At the r2SCANh level, RaPbSe2 (#166) shows a total magnetic moment per atom of 0.00 μ_B/atom.
At the DFT-HSE06 level, IrTe6Cl3 (#167) shows a theoretical band-gap energy of 1.70 eV.